Simulation summary

F_{i} in C (space group Fd-3m, cubic) (q = -1) was studied in r2SCAN (remark: rough, as an atom is too loosely held to be harmonic), where its on-site spring constant k_min of fluorine in the most compliant direction equals 4.8 eV/Å², its on-site IFC of F (intermediate axis) equals 4.8 eV/Å² and its on-site force constant of F along the stiffest direction equals 83.9 eV/Å².